Simulation summary

GaInSrAs2 (10-10) surface in P63mc, no. 186 by r²SCAN => work function 3.42 eV
TaTiB2 in Pmc21, no. 26 by PBEsol => formation energy -0.91 eV/atom
Zr4O5N2 in Cc, temperature: 300 by Boltzmann equation in PET-MAD, on a structure that the potential relaxed and DFT didn't => share of the lattice thermal conductivity that is tunnelling between modes at 300 K by the Boltzmann equation in a learned potential 14.71 %, share of the heat-carrying phonons' scattering that is by four-phonon collisions at 300 K by the Boltzmann equation in a learned potential 2.4 %, free path beyond which half of the heat is carried at 300 K by the Boltzmann equation in a learned potential 73.8 nm, lattice thermal conductivity along a at 300 K by the Boltzmann equation in a learned potential 6.68 W/(m K), lattice thermal conductivity along b at 300 K by the Boltzmann equation in a learned potential 6.93 W/(m K), lattice thermal conductivity along c at 300 K by the Boltzmann equation in a learned potential 8.02 W/(m K)
BiBe2Au4 in Cmcm, no. 63 by r²SCAN => volume 17.2 Å³/atom
Ga9Sb13 in Amm2 by HSE06 => calculated band gap 0.76 eV
TiSc2O5 in Cmc21, no. 36 by r²SCAN => volume 12.5 Å³/atom
delafossite GaAgO2 (01-12) surface in R-3m, no. 166 by r2SCAN+rVV10 => surface energy 1.04 J/m2
Zr6TaN7 in R-3 by r²SCAN => shear modulus 156 GPa, Young's modulus 393 GPa
NaCrSe2O6 in P3, no. 143 by r2SCAN+U => bulk modulus 48 GPa
Na2Cu3Se4O12 in P-1, no. 2 by r2SCAN+U => volume 16.1 Å³/atom
Cr2BeO4 in Fd-3m, no. 227, temperature: 300, mass of: Be, mass: 24.3 by Boltzmann equation in PET-OMat, on a structure that the potential relaxed and DFT didn't, with Be's mass set to 24.3 => share of the lattice thermal conductivity that is tunnelling between modes at 300 K by the Boltzmann equation in a learned potential, with one element's mass changed 2.42 %, share of the heat-carrying phonons' scattering that is by four-phonon collisions at 300 K by the Boltzmann equation in a learned potential, with one element's mass changed 3.2 %, free path beyond which half of the heat is carried at 300 K by the Boltzmann equation in a learned potential, with one element's mass changed 71.7 nm, lattice thermal conductivity along a at 300 K by the Boltzmann equation in a learned potential, with one element's mass changed 23.61 W/(m K), lattice thermal conductivity along b at 300 K by the Boltzmann equation in a learned potential, with one element's mass changed 23.61 W/(m K), lattice thermal conductivity along c at 300 K by the Boltzmann equation in a learned potential, with one element's mass changed 23.61 W/(m K)
Zn3Ag2Cu in P-62m, no. 189 by r2SCAN, from the Fermi surface => mean plasma frequency 6.50 eV